Q: What does PBEsol give for the titanium niobium chromium nitride Ti2Nb3CrN6 (P3m1, trigonal) (+1% uniaxial strain along [11-20])?
A: The lattice parameter a is 3.022 Å, the cell parameter along the c axis is 14.77 Å, the mass per unit volume is 7.213 g/cm³, the avg. NN distance rNN is 2.116 Å, the shortest Cr–neighbor distance in the first coordination shell is 2.056 Å and the distance from Cr to its farthest first-shell neighbor is 2.072 Å.